With transition-state theory on r2SCAN+rVV10, we obtain for tetrakis(dimethylamido)hafnium adsorbed on a full inhibitor layer of acetylacetone (enol) (bound by Hacac → C5H7O2* + ½ H2; 2.5 per nm²), less one molecule per cell, on bare Ru(0001) (1.57 nm² cell) (remark: not checked against measurements; with estimated vibrations) a Arrhenius activation energy of molecular desorption (250 °C) of 0.94 eV, a log10 of the prefactor of molecular desorption in s⁻¹ (250 °C) of 19.1, a log10 of the rate constant of molecular desorption in s⁻¹ (150 °C) of 7.9, a log10 of the rate constant of molecular desorption in s⁻¹ (250 °C) of 10.0 and a log10 of the rate constant of molecular desorption in s⁻¹ (350 °C) of 11.5.
Calculations on an interstitial Cu impurity in hydrogenated silicon carbonitride dielectric (amorphous SiCN:H, [H] = 21 at.%) (mean over cells' lowest sites) with DD-PBE0 on r2SCAN geometries (remark: not checked against measurements; the glass is a bond-switching model; the guest binds to a flaw of the glass in some cells; an electronic state is unsure) yield a transition level above valence band (+2/+1) of 0.08 eV.
With DFT-r2SCAN, we obtain for silicon replacing aluminum adjacent to an aluminum vacancy in wurtzite AlN (charge -1, C1 symmetry, local vibrational mode: the only one, mainly a stretch of N-Si) an isotope shift of the harmonic wavenumber (³⁰Si in place of ²⁸Si at the defect's Si) of -6.9 cm-1 and an isotope shift of the harmonic wavenumber (¹⁵N in place of ¹⁴N at an N 1.68 Å from the defect's Si) of -21.9 cm-1.
With DFT-r2SCAN, we obtain for F_O in amorphous In-Ga-Zn-O (In:Ga:Zn = 4:2:3) (at an O site originally bonded to In at 2.05 Å, In at 2.10 Å, In at 2.11 Å, Fermi level at the conduction band minimum, against ½F2 and ½O2) (remark: a learned potential made the glass; not checked against measurements; one site in one model; in a larger cell the conduction band may take its electrons) a formation energy (charge -1) of 0.43 eV.